Simulation summary

| crystal | space group | case | theory | remark | result |
|---|---|---|---|---|---|
| monoclinic HfO₂ | - | O vacancy defect, O site with Hf coordination number 4 and average bond distance 2.20 Å, supercell moment 1 μB for charge -1, 2 μB for charge -2 | HISS | the spin is unsure; from an extrapolated curve; such barriers missed their lab check, and real ones can be far lower | electron capture barrier from Marcus theory (initial charge state -1) 0.12 eV |
| 4H-SiC | P63mc | vacancy of Si, on the quasi-cubic site of Si, net spin 3 μB at charge -1 and 2 μB at charge -2, in a metastable form at charge -1 | DD-r2SCAN | the carrier changes its orbital on the way; such barriers missed their lab check, and real ones can be far lower | electron capture barrier from Marcus theory (initial charge state -1) 0.24 eV |
| gallium nitride GaN | - | Pt interstitial, spin magnetic moments of 0 and 1 μB in charge states +4 and +3, respectively | HSE06 | one charge is never the lowest (negative U); the carrier changes its orbital on the way; such barriers missed their lab check, and real ones can be far lower | electron capture barrier from Marcus theory (initial charge state +4) 1.10 eV; E_b,p (classical, CC diagram, q = +3 before capture) 0.15 eV; Marcus hole-capture barrier, q = +3 0.14 eV |
| Si | - | Hf interstitial, spin magnetic moments of 3 and 2 μB in charge states +1 and 0, respectively | r2SCAN | the spin is unsure; such barriers missed their lab check, and real ones can be far lower | electron capture barrier from Marcus theory (initial charge state +1) 0.14 eV; E_b,p (classical, CC diagram, q = 0 before capture) 1.13 eV; Marcus hole-capture barrier, q = 0 1.54 eV |